Calculated properties

An O atom (bonded to 2 Si of the surface) of reacted SOCl2 (split into Cl2S (with no bond to the surface) and O (on Si)) on OH/H-terminated Si(100)-(2×1) (one of each per dimer, all OH on the same side of the dimer row) (0.85 nm⁻² coverage) was studied in r²SCAN ΔSCF on r²SCAN+rVV10 geometries (remark: its lab check passed, but had no case like this; the surface is metastable, as it has a lower form; other products may be lower), where its binding energy Eb of the oxygen 1s level with respect to the vacuum level of the surface without adsorbates (calibrated to one measured line) equals 535.70 eV.
wurtzite ZnS with Ca on 8.33% of the cation sites (stress-free, one quasi-random Zn44Ca4S48 cell, single domain) was studied in r²SCAN+rVV10 (remark: not checked against measurements), where its piezoelectric modulus d33 equals 8.8 pm/V, its piezoelectric modulus d31 equals -3.8 pm/V, its piezoelectric modulus d15 equals -5.6 pm/V and its d33,f of a substrate-clamped film along the c axis equals 5.36 pm/V.
Within DD-RSH-CAM, the point defect As_O in SnZn₂O₄ (P4₁22, tetragonal) (Wyckoff site 8d, coordinated by 3 Zn and 1 Sn at an average distance of 2.04 Å) (remark: a lower state may be missing; this method missed its lab check on levels) is found to have a ZPL for capture of a valence-band hole (initial charge state -1) of 3.98 eV, a Franck–Condon relaxation energy on hole trapping by the -1 charge state of 0.82 eV, a ⟨ħω⟩ (h⁺ capture, initial q = -1) of 55 meV, a HR factor S, lower limit (h⁺ capture, charge state -1) of 14.8, a classical hole capture barrier (q = -1) of 3.05 eV and an emission peak energy for radiative hole capture in charge state -1 of 3.16 eV.
Within r²SCAN ΔSCF on r²SCAN+rVV10 geometries, a surface O atom (bonded to 3 Hf, and to Zr of the adsorbate; 1.5 Å below the adsorbate-free surface's top heavy atom) beside the adsorbed product of the step O-H* + O-Zr(C5H5)(NMe2)2* → (O)2Zr(C5H5)(NMe2)* + HNMe2 (earlier: ZrCp(NMe2)3 binds at O-H and loses NMe2 as HNMe2) on OH-terminated m-HfO₂(-111) (terminal OH: 2.3 nm⁻², bridging OH: 2.3 nm⁻²) (0.76 nm⁻² coverage) (remark: its lab check passed, but had no case like this; the product may have lower forms) is found to have a binding energy Eb of the oxygen 1s level with respect to the vacuum level of the surface without adsorbates (calibrated to one measured line) of 535.22 eV, an O 1s BE shift from the substrate signal of 0.02 eV, an O 1s BE shift from the substrate line (initial-state part only) of 0.04 eV and a final-state (screening) contribution to the O 1s binding energy shift from the substrate line of -0.02 eV.
An ordered alloy with Pb substituting for 1 of 16 Ge atoms in Ge (Fd-3m, cubic) (neutral Ge₁₅Pb supercell, space group F-43m, (111)[11-2] shear, all other stress components relaxed) was studied in r2SCAN (remark: not checked against measurements; earlier instabilities weren't tested), where its ideal shear strength (first maximum of the true stress) equals 5.10 GPa, its critical engineering shear strain at the stress peak equals 28 % and its change in ideal shear strength relative to the pure host equals -17.6 %.
A Ga atom (bonded to 4 O; 3.85 Å from the defect) at an O vacancy holding one H (charge +1; as H on metal; the missing O was bonded to 3 In and 1 Ga; nearest metals Ga at 1.9 Å, In at 2.1 Å, In at 2.3 Å, In at 2.7 Å and In at 3.6 Å) in amorphous In-Ga oxide (In:Ga = 1:2) was studied in r2SCAN (remark: such values missed their lab check; a learned potential made the glass; the sign means little, as η is near 1), where its gallium-71 quadrupolar coupling C_Q equals -14.4 MHz and its ηQ equals 0.91.
the vapor-phase conversion of IrH(CO)₃ into IrH(C₂H₅)I(CO)₃ via CH₃CH₂I oxidative addition was studied in transition-state theory with Eckart tunneling on PBE0-D3(BJ)//ωB97X-D3(BJ) (remark: the same calculation in ωB97M-V missed its lab check on rates; may be far slower at low pressure; backside and radical paths weren't searched), where its log10 of the high-pressure-limit rate constant (cm³ molecule⁻¹ s⁻¹) at 100 °C equals -29.1, its log10 of the high-pressure-limit rate constant (cm³ molecule⁻¹ s⁻¹) at 200 °C equals -26.2, its log10 of the high-pressure-limit rate constant (cm³ molecule⁻¹ s⁻¹) at 300 °C equals -24.3 and its log10 of the high-pressure-limit rate constant (cm³ molecule⁻¹ s⁻¹) at 400 °C equals -23.0.
Within r²SCAN on HSE06 geometries, the point defect Ni_Si in sinoite (Si₂N₂O) (charge +1, spin 5/2, about C1 symmetry, nucleus: N with 2 Si at 1.75 Å and 1 Ni at 1.89 Å, 1.89 Å from the atom with the most spin, mean of 2 alike) is found to have a ¹⁴N nuclear quadrupole coupling constant of 2.46 MHz and a local spin population from Voronoi analysis of 0.736 electrons.
Within a mean-field microkinetic model on r²SCAN+rVV10//rev-vdW-DF2 (worse than guessing on published processes), thermal ALD of NiSi from Ni(TMEDA)Cl₂ followed by SiH₃Cl on the Ni/Si-terminated NiSi(010) surface (cell axes ordered b < a < c) (doses: 10 Pa for 2 s then 100 Pa for 10 s, with 5 s purges, tmeda: tetramethylethylenediamine) (remark: this model missed its lab check; growth from the precursor alone may be false; the model has no sink for the precursor's carbon, so any that stays limits growth; some by-products' volatility is assumed; the precursor may be bound too weakly, as this method favours another spin; saturation is unsure, as dense layers rebuild the surface; self-limited growth, off the film's composition; the amount may depend on the film's assumed reach) is found to have a net per-cycle Ni growth at 300 °C of 12 atoms/nm², a net per-cycle Si growth at 300 °C of 25 atoms/nm², a net per-cycle Ni growth at 400 °C of 18 atoms/nm² and a net per-cycle Si growth at 400 °C of 36 atoms/nm².
Nickel atoms randomly occupying tungsten lattice sites in W (Im-3m, cubic) (mean over directions with stationary atoms, 3.0 defects for every 100 sites of the host lattice) was studied in r²SCAN + Kubo-Greenwood on PBEsol geometries, where its electrical resistivity in the T → 0 limit equals 20.4 μΩ cm and its ratio of residual resistivity ρ0 to defect content equals 6.8 μΩ cm per % of sites.
Within PBEsol, a cluster of 3 Mg atoms on a 4H-SiC(0001) surface whose top-layer Si atoms are each terminated by a single H (adsorbed without reacting with the surface) (remark: the same calculation in r2SCAN+rVV10 missed its lab check) is found to have a flat-lying to heaped or upright conversion energy of 0.18 eV.
Intact adsorbed pyridine on hydroxylated α-Al₂O₃(1-102) surface with 4.1 terminal and 4.1 bridging OH groups per nm² (0.82 nm⁻² coverage) was studied in r²SCAN on r²SCAN+rVV10 geometries, where its adsorbate-induced vacuum level shift relative to the adsorbate-free surface equals -0.72 eV.
Within harmonic transition-state theory on optB88-vdW//rev-vdW-DF2, the reaction Zr(MeCp)(CH3)* → Zr(MeCp)* + CH3* on Si-terminated ZrSi2(021) (axes c < a < b) (remark: the same calculation in rev-vdW-DF2 missed its lab check on barriers) is found to have a log10 k_fwd (s⁻¹) at 200 °C of 11.0, a log10 k_fwd (s⁻¹) at 300 °C of 11.4, a log10 k_fwd (s⁻¹) at 400 °C of 11.7 and a log10 of the reverse rate constant in s⁻¹ at 300 °C, per site at unit coverages of 1.4.
Within HISS, Zn_Ga–v_Ga in ZnGaInO₄ (P2/m, monoclinic) (cation-ordered cell, M = 3 μB at charge +1, M = 2 μB at charge 0, metastable structure in charge state +1) (remark: the same atoms are lower as another defect; from an extrapolated curve; such values missed their lab check) is found to have an E(q = +1, Req of q = 0) − E(q = +1, Req of q = +1) of 1.10 eV and a Huang–Rhys S of the final charge state +1 after a vertical transition at the geometry of charge state 0 of 44.
Interstitial W in MgZn3Se4 (P-43m) (an ordered alloy) was studied in DD-RSH-CAM (remark: a lower state may be missing; this method missed its lab check on levels), where its zero-phonon line energy E_ZPL for capture of an electron by the defect with charge +3 equals 2.02 eV, its relaxation energy E_rel (electron capture, initial charge +3) equals 0.28 eV, its average phonon energy for electron capture in charge state +3 equals 27 meV, its Huang–Rhys factor S (lower bound, electron capture, q = +3) equals 10.3, its classical energy barrier to non-radiative electron capture by the defect in charge state +3 equals 2.73 eV and its PL peak position for radiative electron capture by the +3 charge state equals 1.75 eV.
Within HSE06 on r²SCAN+rVV10 geometries, Hf₀.₂₅Zr₀.₇₅O₂:Y (12.5 cat%) in the monoclinic P21/c phase with compensating V_O on 3.12% of sites (fully relaxed, single Zr₂₁Hf₇Y₄O₆₂ SQS) (remark: not checked against measurements; a more distorted form of the stress-free polar phase is lower) is found to have an E − E_Pca2_1 of -59.2 meV per formula unit.